## CFO_ads on iridium (211)
rev-vdW-DF2 results
shortest bond from adsorbate O to surface Ir: 2.13 Å
shortest bond from adsorbate C to surface Ir: 1.96 Å
O-C bond length within the adsorbate: 1.26 Å
C-F bond length within the adsorbate: 1.34 Å